Simulation summary

* TaPtNi2Si4 (Pm): DFT-PBEsol density of states within about 0.2 eV of the Fermi energy 0.298 states/eV per atom